First-principles data

Sr2SbBr (space group I41/amd), (100) surface, 9.7 Å film | HISS+SOC | ionization potential (IP): 3.85 eV
CaSn2Te3, slab model of the (001) surface, approximately 13 Å thick, {110} in cubic notation, with selenium replacing the outermost tellurium | DFT-r2SCAN | ionization potential (IP): 5.27 eV
In2Ga3AsSb4 (space group Imm2), (010) surface, 8.8 Å thick layer | DFT-r2SCAN | ionization potential (IP): 4.69 eV
Ge2Si10H3, sheet | DFT-r2SCAN | ionization potential (IP): 4.62 eV
HfSSe (space group C2/c), 2D form, 1L | DFT (LDA) | ionization potential (IP): 6.06 eV
Si2CGe (space group Fmm2), (100) surface, 12.2 Å thick layer | BEEF-vdW | ionization potential (IP): 5.07 eV
Mg5Se4Te (space group I-4m2), (100) surface, 4.3 Å thick layer | rVV10 | ionization potential (IP): 5.73 eV
BiSb3Se4Te2, sheet | DFT-HSE06 | ionization potential (IP): 5.99 eV
ReSeTe (space group P-1), 2D form, 1L | HSEsol | ionization potential (IP): 5.36 eV
SrSeO3 (strontium selenite) (space group Pnma), (100) surface, 6.2 Å thick layer | DFT-PBEsol | ionization potential (IP): 5.71 eV
CsO4Br (space group I41/amd), (001) surface, 11.1 Å thick layer | HSE12s | ionization potential (IP): 8.97 eV
Cs4RhO4 (space group I4/m), (100) surface, 12.9 Å thick layer | DFT-r2SCAN (remark: not the ground state) | ionization potential (IP): 1.95 eV
CsNa2Bi (space group P-3m1), (10-11) surface, 8.9 Å thick layer | DFT (LDA) | ionization potential (IP): 2.89 eV
CuTa2O6 (copper(II) tantalate) (space group P-1), (001) surface, 5.9 Å thick layer | rMS-RPBEl (remark: not the ground state) | ionization potential (IP): 5.16 eV
PdNiF6 (space group R-3), (11-20) surface, 4.9 Å thick layer | PBEsol+U | ionization potential (IP): 8.28 eV
Ba2Se3 (space group I41md), (110) surface, 10.7 Å thick layer | DFT-HSE06 | ionization potential (IP): 5.25 eV
ScAlO3 (scandium orthoaluminate) (space group P21/m), (010) surface, 8.1 Å thick layer | r2SCAN+rVV10 | ionization potential (IP): 5.62 eV
Cd2SeTe (space group Pmc21), (010) surface, 7.7 Å thick layer | vdW-DF3-opt1 | ionization potential (IP): 5.46 eV
BeZnS2 (space group Cm), (010) surface, 5.4 Å film | BEEF-vdW | ionization potential (IP): 6.58 eV
LiN3 (lithium azide) (space group R-3m), (11-20) surface, 8.1 Å thick layer | DFT-PBEsol | ionization potential (IP): 5.92 eV
CsAgBr2 (space group P4/nmm), (100) surface, 10.4 Å thick layer | DFT-r2SCAN | ionization potential (IP): 5.62 eV
MgCd3Te4 (space group Cm), (010) surface, 6.9 Å film | DFT-HSE06 | ionization potential (IP): 6.04 eV
GaGeSe (space group R-3m), 2D form, 1L | PBEsol+D3(BJ) | ionization potential (IP): 4.93 eV
CdBiS2Cl (space group C2/m), (100) surface, 12.7 Å thick layer | DFT-PBEsol | ionization potential (IP): 4.96 eV
Na2Li2HfO4 (space group C2/m), (001) surface, 6.1 Å film | BEEF-vdW | ionization potential (IP): 4.50 eV
BaCrO4 (barium chromate(VI)) (space group Cmcm), (100) surface, 7.7 Å thick layer | LDA+U | ionization potential (IP): 7.22 eV
LiCrBr4, 2D form | DFT-r2SCAN | ionization potential (IP): 6.72 eV
Pb2CdSnTe4 (space group R3m), (11-20) surface, 8.9 Å film | DFT-PBEsol | ionization potential (IP): 4.65 eV
AcPtI, neutral Pt vacancy in a sheet, 24-atom cell | r2SCAN+rVV10 | ionization potential (IP): 4.30 eV
TiGa2F8 (space group C2/m), (010) surface, 10.3 Å thick layer | DFT-HSE06 | ionization potential (IP): 7.49 eV
Sb6S4Te5 (space group C2/m), sheet, 1 layer | rVV10 | ionization potential (IP): 5.60 eV
Li2CaAg2P2 (space group R-3m), (10-11) surface, 10.9 Å film | r2SCAN+SOC | ionization potential (IP): 3.64 eV